First-principles data

saddle point for the gas-phase RuF5 + Al(C2H5)3 → Ru(C2H5)F4 + Al(C2H5)2F ligand-exchange reaction, quartet PES by ωB97X-D3(BJ) (remark: spin-contaminated) → Al···F separation in the nascent bond 1.78 Å, BO_Mayer(Al–F) of the forming bond 0.61
post-reaction complex for the gas-phase ligand metathesis Pt(CH3)2F4 + Al(CH3)3 → Pt(CH3)3F3 + Al(CH3)2F, 2S+1 = 1 by ωB97X-D3(BJ) → d(Al–F) for the bond formed by the reaction 1.80 Å, Al-F Mayer bond order (bond formed by the reaction) 0.64
pre-reaction complex of the gas-phase ligand exchange AlF3 + SiH(CH3)3 → AlHF2 + SiF(CH3)3, 2S+1 = 1 by ωB97X-D3(BJ) → scissile Al–F bond distance 1.66 Å, Al-F Mayer bond order (bond broken by the reaction) 1.03, scissile Si–H bond distance 1.55 Å, Si-H Mayer bond order (bond broken by the reaction) 0.64, d(Al–H) for the bond formed by the reaction 1.78 Å, Al-H Mayer bond order (bond formed by the reaction) 0.31